| crystal | symmetry | system | theory | remark | result |
|---|---|---|---|---|---|
| rhombohedral InGaNAs | R3m | -3% biaxial strain in the (0001) plane, other dimensions held | DFT-PBE | - | mean distance to the nearest neighbour 2.124 Å; shortest distance from As to its first shell of neighbours 2.370 Å; longest distance from As to its first shell of neighbours 2.630 Å |
| orthorhombic ordered Hg0.5Cd0.5Se0.25S0.25Te0.5 | Pmm2 | -0.5% biaxial strain in the (001) plane | PET-OMat-S+D3(BJ) (machine-learned potential) | - | energy relative to the unstrained cell 0.192 meV/atom; mean in-plane stress, positive in tension -0.193 GPa |
| rock-salt magnesium sulfide | Fm-3m | - | DFT-r2SCAN | - | shear modulus (Hill average) 58.47 GPa; Young's modulus (Hill average) 141.6 GPa; elastic constant C11 154.3 GPa; elastic constant C12 45.11 GPa; elastic constant C44 61.19 GPa |
| monoclinic ordered Ge0.5Si0.5O2 | P2_1/c | -0.5% uniaxial strain along [010] | PW91 | - | calculated band gap 3.08 eV |
| tetragonal HgSnSeTe | P4/mmm | - | DFT-PBEsol | - | calculated band gap 0.00 eV |
| CoCu7In4 | P-3m1 | - | PET-OMat-S (machine-learned potential) | - | shear modulus (Hill average) 16.78 GPa; Young's modulus (Hill average) 47.81 GPa; elastic constant C11 167.7 GPa; elastic constant C12 89.92 GPa; elastic constant C13 66.42 GPa; elastic constant C33 172.8 GPa |
| cubic CdCoO3 | Pm-3m | - | DFT-PBEsol | - | density 7.164 g/cm³; mean distance to the nearest neighbour 2.006 Å; lattice constant a 3.705 Å; mean distance from the Cd site to its 12 nearest neighbours 2.620 Å |
| trigonal ordered GaSe0.5S0.5 | P3m1 | - | PBE+D3(BJ) | - | calculated smallest direct gap 0.999 eV |
| trigonal ordered NbS1.5Se0.5 | P3m1 | -1% biaxial strain in the (0001) plane | DFT (LDA) | - | calculated band gap 0.00 eV |
| ilmenite-type lithium tantalate | - | +3.6% shear strain between [11-20] and [0001] | DFT-PBE | - | energy relative to the unstrained cell 0.673 meV/atom; shear stress 0.530 GPa |
| monoclinic ordered Cd0.25Hg0.25Zn0.5Te | Cm | +2% uniaxial strain along [010] | DFT-PBE | doubtful: the gap is so narrow that the bands may be inverted | electron effective mass 0.03 m_e |
| Sn3Ge3Si2 | P3m1 | - | DFT-r2SCAN | - | volume 26.5 Å³/atom |